Simulation summary

| Formula | System | Functional | Remark | Mean energy of the third-lowest majority-spin Ce f level in the conduction band (above the valence band edge) [eV] | Bottom of the third-lowest majority-spin Ce f level in the conduction band (above the valence band edge) [eV] | Top of the third-lowest majority-spin Ce f level in the conduction band (above the valence band edge) [eV] | Filling of the third-lowest majority-spin Ce f level in the conduction band [%] | Share on Ce of the third-lowest majority-spin Ce f level in the conduction band [%] |
|---|---|---|---|---|---|---|---|---|
| Ce-doped InGaZnO4 (R3m, 6.25% of Ga sites, 7.7×10²⁰ cm⁻³) | periodically doped crystal, Ga and Zn segregated by layer, neutral dopants, cell held at the pristine r2SCAN size and shape, no spin-orbit interaction | LAK on r2SCAN geometries | not checked against measurements; its carriers are neither clearly free nor bound | 5.22 | 5.18 | 5.22 | 0.0 | 87 |